crystal, space group, system, functional, remark, result
trigonal BaOSZn, No. 156, "N-on-O substitution, 1 of 9 replaced", DFT-HSE06, doubtful: it includes the strain energy of another functional's geometry, substitution energy 5.61 eV
Ta2NbWC3, R3m, -, DFT-HSE06, -, calculated energy gap 0.00 eV
hexagonal InPt2Tb, No. 194, -, DFT-PBEsol, -, cell volume per atom 19.7 Å^3/atom
orthorhombic LaNbO4, No. 36, -, DFT-r2SCAN, -, E_form -3.39 eV atom⁻¹
monoclinic Al6P5Sb, No. 5, "(100) slab, d_slab = 11.8 Å", PBEsol+D3(BJ), doubtful: it includes the strain energy of another functional's geometry, surface energy γ 1.22 J/m2
Ag5Cu3, P4mm, "Cd substituting for Cu (site 1 of 3), 1 in 12", PET-OMat-S (machine-learned potential), -, substitution energy -0.08 eV
orthorhombic BaMg2O3, No. 71, -, HISS, -, calculated minimum direct band gap 5.771 eV
Pb4Sn2S2TeSe3, Amm2, -, EV93, -, electron band mass 1.58 m₀
cubic CaCuGaLa, No. 216, "(110) slab, d_slab = 5.1 Å", r2SCAN+SOC, -, density of states within about 0.2 eV of the Fermi energy 0.776 states/eV per atom
YZr5N6, C2/m, "(010) surface, 4.9 Å film", PET-OMat-S (machine-learned potential), -, surface energy γ 2.74 J/m2
hexagonal Al2AsInP2, No. 186, "(10-10) slab, d_slab = 10.4 Å", PET-OMat-S (machine-learned potential), -, surface energy γ 0.52 J/m2
Ca4YSe5, I4/m, "P substituting for Se (next to 4 Ca and 2 Y), 1 in 15", vdW-DF-C09, -, density of states within about 0.4 eV of the Fermi energy 0.204 states/eV per atom